Simulation summary

ZnIr2Zr (Fm-3m, #225) by r2SCAN => volumetric mass density 14.36 g/cc, E_coh per atom 6.09 eV/atom, Fermi-level density of states 0.075 per eV per atom